First-principles data

When the (100) surface of RhPd2Cu5 (I4/mmm) (9.5 Å film) is calculated with DFT-r2SCAN, the N(E) within ~0.2 eV of E_F is 0.890 states/eV per atom.